{"compound": "Fe1 Ni14 Si1", "space_group": "No. 123", "system": "neutral Si antisite on the Ni site (site 3 of 5), supercell size: 32 atoms", "method": "r2SCAN", "average displacement of first-nearest-neighbor atoms away from the defect site [Å]": -0.001, "maximum atomic displacement in the host lattice [Å]": 0.009}
{"compound": "Mo2 Ru5 W1", "space_group": "No. 42", "system": "neutral Ru antisite on the Mo site, supercell size: 32 atoms", "method": "r2SCAN", "average displacement of first-nearest-neighbor atoms away from the defect site [Å]": -0.023, "maximum atomic displacement in the host lattice [Å]": 0.045}
{"compound": "C1 Si7", "space_group": "No. 115", "system": "neutral vacancy on the C sublattice, supercell size: 32 atoms", "method": "r2SCAN", "average displacement of first-nearest-neighbor atoms away from the defect site [Å]": 0.030, "maximum atomic displacement in the host lattice [Å]": 0.335}
{"compound": "Ag4BiSb", "space_group": "F-43m", "system": "neutral Ag-on-Sb antisite, 48-atom cell", "method": "r2SCAN", "average displacement of first-nearest-neighbor atoms away from the defect site [Å]": -0.067, "maximum atomic displacement in the host lattice [Å]": 0.201}
{"compound": "La3 Pt7 Rh2", "space_group": "No. 12", "system": "neutral vacancy on the Pt sublattice (7-fold site), supercell size: 36 atoms", "method": "r2SCAN", "average displacement of first-nearest-neighbor atoms away from the defect site [Å]": -0.075, "maximum atomic displacement in the host lattice [Å]": 0.246}
{"compound": "As3 Ga2 In5 Sb4", "space_group": "No. 8", "system": "neutral vacancy on the Ga sublattice (next to 3 As and 1 Sb), supercell size: 42 atoms", "method": "r2SCAN", "average displacement of first-nearest-neighbor atoms away from the defect site [Å]": -0.494, "maximum atomic displacement in the host lattice [Å]": 2.131}
{"compound": "Ag2 Au9 Pd1", "space_group": "No. 123", "system": "neutral Pd antisite on the Ag site, supercell size: 24 atoms", "method": "r2SCAN", "remark": "doubtful: the cell, or its vacuum, may be too small for this result", "average displacement of first-nearest-neighbor atoms away from the defect site [Å]": -0.014}
{"compound": "C2 Hf1 N2 Ti3", "space_group": "No. 123", "system": "neutral vacancy on the Ti sublattice (next to 2 C and 4 N), supercell size: 32 atoms", "method": "r2SCAN", "average displacement of first-nearest-neighbor atoms away from the defect site [Å]": 0.122, "maximum atomic displacement in the host lattice [Å]": 0.129}